a-InGaZnO4, In atom (neighbours O at 2.05, 2.15, 2.16, 2.21 and 2.39 Å; nearest metal Zn at 2.93 Å; 2.14 Å from the defect) at an O vacancy (charge +1; the missing O was bonded to 3 In and 1 Ga; nearest metals In at 2.0 Å, In at 2.1 Å, In at 2.4 Å, Ga at 2.4 Å and Ga at 2.9 Å)
functional: LAK on r2SCAN geometries
remark: not checked against measurements; a learned potential made the glass; the isotropic part lacks core polarization; this form is never the stable one in HSE06
a_iso(¹¹⁵In): 298 MHz
principal ¹¹⁵In hyperfine coupling constant of least magnitude: 270 MHz
second-strongest principal hyperfine coupling to the indium-115 nucleus: 272 MHz
¹¹⁵In hyperfine coupling tensor principal component (largest in magnitude): 352 MHz